First-principles data

formula  case  theory  remark  result
C interstitial at SiO2/4H-SiC interfaces on the two polar faces  2.4 Å into the 4H-SiC from interface 2, the C face, (000-1), of 4H-SiC against SiO2, bonded to 2 C at charge +2, bonded to 2 C + 2 Si at charge -2  HSE  one site in one model  net spin moment (charge state +1) 1 μB; length of the C atom's shortest bond, to C (charge state +1) 1.346 Å; intrinsic atomic orbital (IAO) charge of the C atom (charge state +1) -0.04 e; largest Hirshfeld spin of one atom, on C (charge state +1) 0.37 μB
O vacancy with added H near the amorphous SiO2/amorphous InGaZnO4 interface (model 2)  within non-crystalline InGaZnO4, 0.5 Å from interface no. 2  HSE  one site in one model  net spin moment (charge state +1) 0.00 μB; length of the H atom's shortest bond, to In (charge state +1) 1.91 Å; intrinsic atomic orbital (IAO) charge of the H atom (charge state +1) -0.23 e
Si dangling bond (backed by three O) near the interface of SiO2 on Si(001) under 1.5% biaxial compression  within non-crystalline SiO2, 3.3 Å from interface no. 2  HSE  one site in one model  net spin moment (charge state -1) 0.00 μB; length of the Si atom's shortest bond, to O (charge state -1) 1.66 Å; intrinsic atomic orbital (IAO) charge of the Si atom (charge state -1) 1.27 e